Computed values

At the ωB97M-V//ωB97X-D3(BJ) level, gaseous VCl3(OtBu)⁻ (anion of: (tert-butoxo)trichlorovanadium) shows a lowest-energy spin multiplicity of 3.